Calculated properties

According to r²SCAN+rVV10, monoclinic MoO2(010) on cubic SrTiO3(100) (remark: this method failed a lab check: work of separation) has an interface separation energy of 1.03 J/m².

According to r²SCAN+rVV10, Pmc21 ScAlN2(010) [wurtzite (10-10)] on Fm-3m MnS(100) has an interface separation energy of 1.58 J/m², a minimum interfacial distance of 2.00 Å and an interface dipole potential of -1.34 eV.

At the r²SCAN+rVV10 level, P6/mmm YSi2(10-10) on C2 Ni5Ge3(100) shows an interface separation energy of 3.36 J/m², a minimum interfacial distance of 2.20 Å and a work function difference (YSi2 minus Ni5Ge3) of -0.15 eV.

At the r²SCAN+rVV10 level, CsCl-type TbMg(110) on cubic Sc3InN(110) shows an interface separation energy of 1.68 J/m², a minimum interfacial distance of 2.50 Å and a work function difference (TbMg minus Sc3InN) of 0.76 eV.